Computed values

## PdLi2Br6 in P-31m, No. 162
r²SCAN+rVV10 results
shortest Pd–Br distance: 2.49 Å
shortest Li–Br distance: 2.66 Å

## Co5Ta4As5 in I-4, No. 82, sulfur-for-arsenic substitution (SAs), multiplicity 2, Wyckoff letter c, fractional position 0, 0.5, 0.25
HSE06 hybrid DFT results
(0/+) charge transition level above the VBM: 1.83 eV
(0/+) charge transition level below the CBM: 0.05 eV

## Bi2Pt2O7 (bismuth platinate) in Fd-3m, No. 227, platinum vacancy (VPt), atomic chemical potentials pinned by the products of host decomposition
r²SCAN with HSE06 band edges results
remark: further charges may be stable
formation energy E_f of the defect with charge -4 for a Fermi level at the top of the valence band: 6.59 eV

## InGaZnO4 in P2/m, Li on Zn's site next to interstitial F, an ordered alloy
r2SCAN meta-GGA results
remark: Li_Zn–F_i can rearrange into a lower defect
(2-/-) charge transition level above the VBM: 0.73 eV

## Au2Ge in Pbcn, No. 60
r2SCAN meta-GGA results
shortest Au–Ge distance: 2.58 Å

## SrBa5O6 in C2/m, No. 12, hydrogen at an interstitial site (H_i)
r²SCAN with HSE06 band edges results
(-/+) charge transition level above the VBM: 2.75 eV
(-/+) charge transition level below the CBM: 0.73 eV

## ZrMo2O8 (zirconium(IV) molybdate) in C2/m, No. 12, oxygen self-interstitial (O_i)
r²SCAN+rVV10 with HSE06 band edges results
unpaired electron count at charge +4: 0.00
unpaired electron count at charge +3: 1
unpaired electron count at charge +2: 0.00
unpaired electron count at charge +1: 1
unpaired electron count at charge 0: 0.00
unpaired electron count at charge -2: 0.00

## Sn2CaS5 in Pmmn, No. 59
r²SCAN+rVV10 results
layer thickness between outermost atomic planes: 6.52 Å
layer-to-layer distance in the crystal: 8.69 Å
shortest interatomic distance between layers: 3.54 Å

## InTeO3Br in P21/c, No. 14
r²SCAN+rVV10 results
shortest Te–O distance: 1.90 Å
shortest In–O distance: 2.12 Å
shortest In–Br distance: 2.72 Å

## Ba3ZnNb2O9 (barium zinc niobium oxide) in P-3m1, No. 164, (01-12) surface, top layer a half-occupied layer of O, then BaNbO, from the bulk band edges
r2SCAN meta-GGA results
ionisation energy: 5.78 eV

## UOCl in R-3m, No. 166
r²SCAN+rVV10 results
exfoliation energy (E_exf): 14.6 meV Å⁻²
layer exfoliation energy (ΔE_exf): 32 meV atom⁻¹
monolayer work function: 4.77 eV
layer thickness between outermost atomic planes: 6.75 Å
layer strain upon isolation from the bulk: 0.0 %

## Sc3YO6 in Ia-3, No. 206, zirconium-for-yttrium substitution (ZrY)
HSE06 hybrid DFT results
(0/+) charge transition level above the VBM: 5.06 eV
(0/+) charge transition level below the CBM: 0.37 eV
(-/0) charge transition level above the VBM: 5.16 eV
(-/0) charge transition level below the CBM: 0.27 eV